[vdW-DF-cx] Cu2Tl2STe3 in C2 (remark: doubtful: it includes the strain energy of another functional's geometry): formation enthalpy = -0.09 eV atom⁻¹